Computed values

Interstitial Mn in cristobalite-like germanium diselenide (#122) was studied in r2SCAN+rVV10 (remark: a lower state may be missing), where its unpaired electron count at charge +2 equals 5, its unpaired electron count at charge 0 equals 5, its unpaired electron count at charge -2 equals 5, its unpaired electron count at charge -3 equals 4, its μ_Mn in the PAW sphere at defect charge state q = +2 equals 4.38 μB and its μ_Mn in the PAW sphere at defect charge state q = 0 equals 4.29 μB. Within DFT-r2SCAN, Cr on the C site in silicon carbodiimide nitride (#41) is found to have an unpaired electron count at charge +2 of 0.0, an unpaired electron count at charge +1 of 1, an unpaired electron count at charge 0 of 2, an unpaired electron count at charge -2 of 2, an unpaired electron count at charge -3 of 1 and a μ_Cr in the PAW sphere at defect charge state q = +1 of 1.12 μB. Within DFT-r2SCAN, Cu on Hf's site in HfSiO4 (I41/amd) (remark: the spin is unsure) is found to have an unpaired electron count at charge +1 of 2, an unpaired electron count at charge 0 of 3, an unpaired electron count at charge -1 of 2, an unpaired electron count at charge -2 of 1, an unpaired electron count at charge -3 of 0.0 and a μ_Cu in the PAW sphere at defect charge state q = +1 of 0.99 μB. Within DFT-r2SCAN, Sn on As's site in luzonite Ga3AlAs4 (P-43m) (an ordered alloy) (remark: the spin is unsure) is found to have an unpaired electron count at charge +1 of 2, an unpaired electron count at charge 0 of 1, an unpaired electron count at charge -1 of 0.0, a μ_Sn in the PAW sphere at defect charge state q = +1 of 0.40 μB and a μ_Sn in the PAW sphere at defect charge state q = 0 of 0.21 μB. Mg on the Ti site in rhombohedral barium titanate was studied in DFT-r2SCAN, where its unpaired electron count at charge 0 equals 0.0, its unpaired electron count at charge -1 equals 1 and its unpaired electron count at charge -2 equals 0.0. Within r2SCAN+rVV10, Ag on the As site in monoclinic arsenic triselenide (#14) (4e position, CN = 3 (Se), average neighbour distance 2.42 Å) (remark: the spin is unsure) is found to have an unpaired electron count at charge +2 of 0.0, an unpaired electron count at charge 0 of 0.0, an unpaired electron count at charge -1 of 1, an unpaired electron count at charge -2 of 0.0 and a μ_Ag in the PAW sphere at defect charge state q = -1 of 0.13 μB. Within r2SCAN+rVV10, interstitial As in ordered Mg0.5Zn0.5Se (#115) (ordered phase of the alloy) (remark: the spin is unsure; a lower state may be missing) is found to have an unpaired electron count at charge +1 of 0.0, an unpaired electron count at charge 0 of 1, an unpaired electron count at charge -1 of 0.0 and a μ_As in the PAW sphere at defect charge state q = 0 of 0.31 μB. Rh on the Sc site in cubic scandium oxide (#206) (Wyckoff 8a site, 6-fold coordinated by O, mean neighbour distance 2.12 Å) was studied in DFT-r2SCAN (remark: the spin is unsure), where its unpaired electron count at charge -4 equals 0.0, its μ_Rh in the PAW sphere at defect charge state q = +3 equals 1.44 μB, its μ_Rh in the PAW sphere at defect charge state q = +2 equals 1.27 μB, its μ_Rh in the PAW sphere at defect charge state q = +1 equals 0.75 μB, its μ_Rh in the PAW sphere at defect charge state q = -1 equals 0.83 μB and its μ_Rh in the PAW sphere at defect charge state q = -2 equals 1.73 μB.